Crystal & Symmetry & Method & Result \\
\hline
Sr$_2$Pd$_6$Tl & C2/m & DFT (r2SCAN) & shear modulus 28 GPa; Young's modulus 77 GPa \\
Mo$_2$O$_4$(P$_2$O$_7$) & P2$_1$/m & r2SCAN+rVV10 & net magnetic moment 0.00 μB per atom \\
YTiNbO6 & Cm & DFT (r2SCAN) & volume 12.9 Å³ per atom \\
lithium metaantimonate (LiSbO$_3$) & R-3 & evGW0 & calculated band gap 5.82 eV \\
InBr$_2$F & C2/m & r2SCAN+rVV10 & hole mass in the heaviest direction 8.54 mₑ; holes' distance to the next band at their edge 0.51 eV; electrons' least distance to the next band, among the states near their edge 0.95 eV; holes' least distance to the next band, among the states near their edge 0.06 eV \\
Rb$_2$CaHf$_{11}$N$_{16}$ & P-3m1 & hybrid DFT (HSE06) & calculated band gap 2.62 eV \\
PbNbSe$_2$ & P-6m2 & r2SCAN+rVV10 & volume 24.2 Å³ per atom \\
stannic sulfide (SnS$_2$) & Fd-3m & HSE06+D3 & net magnetic moment 0.00 μB per atom \\